When a neutral tantalum vacancy (V(Ta)) in In4 Ta1 Ti5 in P4/mmm, tetragonal (relative to the pure elements, supercell of 40 atoms) is calculated with PET-MAD-S 1.6 (machine-learned potential), the formation energy is 2.41 eV.
When a neutral zirconium-on-titanium antisite (Zr(Ti)) (next to 8 Si, 2 Ti and 2 Zr) in Si6 Ti3 V2 Zr1 in Pm, monoclinic (relative to the pure elements, supercell of 24 atoms) is calculated with DFT (PBEsol), the formation energy is 0.13 eV.